[rev-vdW-DF2] (11-20)-oriented ordered Al0.75In0.25As0.25Sb0.75 surface (R3m), 13.0 Å thick film: ionization energy = 4.80 eV
[DFT (PBEsol)] K2NaAlF6 (dipotassium sodium hexafluoroaluminate) (Fm-3m), (1 1 0) facet, 11.5 Å thick film: E_vac − E_CBM = 1.88 eV
[DFT (PBEsol)] ordered Sn0.5Ge0.25Si0.25 (P3m1), neutral Vac(Ge) defect (next to 3 Si and 1 Sn), 32-atom simulation cell, with respect to the elemental phases: formation energy E_f = 1.55 eV
[DFT (PBEsol)] (1 1 0)-oriented antifluorite sodium selenide surface, 9.7 Å thick film: computed minimum direct energy gap = 2.109 eV
[PET-MAD-S 1.6+D3(BJ) (machine-learned potential)] 2H-SnS2 (P-3m1), sheet, 4 layers: cleaving energy = 0.34 J/m^2
[DFT (PBEsol)] Sc3In, (111)-oriented slab, around 8 Å in thickness: DOS within ~0.2 eV of EF = 1.644 states/eV per atom
[PBE0@PBE] (1 0 0)-oriented ordered In0.4Ga0.6P surface (Imm2), 4.0 Å thick film: computed minimum direct energy gap = 3.201 eV [experiment: In0.4Ga0.6P (alloy, F-43m): optical gap = 1.85 eV (continuous film 3-3.5 nm thick on GaP(111), ion-implanted and annealed, light absorption edge extrapolation)]
[DFT (PBEsol)] BiSbV2O8 (P422): effective mass of electrons = 0.78 m_e
[PET-OMAD-S (machine-learned potential)] YBiV2O8 (I-4m2): volume = 13.7 Å³/atom
[PET-OMat-S (machine-learned potential)] SnPtS2Se2 (P3m1), neutral Pt(Se) defect (next to 3 Pt), 24-atom simulation cell, with respect to the elemental phases (remark: doubtful: it includes the strain energy of another functional's geometry): formation energy E_f = 1.14 eV
[PBE+U] (0001)-oriented ilmenite-type zinc metatitanate surface (R-3), 18.4 Å thick film: ionization energy = 6.14 eV
[SevenNet-l3i5 (machine-learned potential)] (1 0 0)-oriented HfPtGe2 surface (Pmn2_1), 3.8 Å thick film: γ_surf = 1.12 J/m^2
[HSE06@PBE] (0 1 0)-oriented SnMgO2 surface (P2_1/m), 5.3 Å thick film: computed band-gap energy = 2.36 eV
[r2SCAN meta-GGA] (1 0 0)-oriented TaWN2 surface (Imm2), 7.3 Å thick film: work function Φ = 4.70 eV
[DFT (PBEsol)] ZnS (zinc sulfide) (R3m), Ga(Zn) defect (site 3 of 4), 1 out of 16 (remark: doubtful: the moment doesn't fit the electron count, so bands are partly filled on this k-mesh): net magnetic moment of the simulation cell (spin only) = 0.632 Bohr magnetons, largest local magnetic moment (spin contribution) = 0.179 Bohr magnetons
[SevenNet-0 (machine-learned potential)] A15 Nb3Ga, Pb(Ga) defect, 1 out of 8: substitution energy E_sub = 1.07 eV